DFT results

Crystal	Space group	Method	E_f [eV atom⁻¹]
Nd2GaTe	R-3m	r2SCAN	-1.15